Simulation summary

[MACE-MPA-0 (machine-learned potential)] Ba3 P1 (P6_3/mcm), at 6 GPa: mean atomic volume = 36.5 Å3/atom
[PET-MAD-S 1.6 (machine-learned potential)] Al1 Ba4 Sn3 (Pmm2), biaxially strained by +3.6% in the (001) plane: mean atomic volume = 41.1 Å3/atom
[HSE06@PBE] Zr2S3Se (P-3m1): calculated E_gap = 1.26 eV
[PBE] calcite-type ScBO3 (R-3c) (remark: without LO-TO splitting): highest Γ-point phonon frequency = 1191 cm^-1